r2SCAN+rVV10 predicts that the etch step (*O)SiF3 + HF(g) → *OH + SiF4(g) (HF breaking the last Si-O back bond; once the site has reacted with 3 HF) on bare α-quartz SiO2(0001), closed by siloxane bridges (1.44 nm² cell) (remark: this method missed its lab check on barriers) has an E(TS) − E(adsorbed reactants) of 0.95 eV, a transition-state energy relative to the separated reactants of 0.64 eV, a reverse activation barrier with respect to the adsorbed final state of 1.17 eV and an overall energy barrier (largest increase from any state to a subsequent one, including desorption) of 0.95 eV.
rev-vdW-DF2//r2SCAN+rVV10 gives the etch step (*Ge)GeH(OH)2 + HCl(g) → *GeH + GeHCl(OH)2(g) (HCl breaking the last Ge-Ge back bond) on Ge(111), with one H on each top Ge atom (1.25 nm² cell) (remark: r2SCAN+rVV10 missed its lab check on barriers) an E(TS) − E(adsorbed reactants) of 1.38 eV, a transition-state energy relative to the separated reactants of 1.00 eV and a reverse activation barrier with respect to the adsorbed final state of 1.31 eV.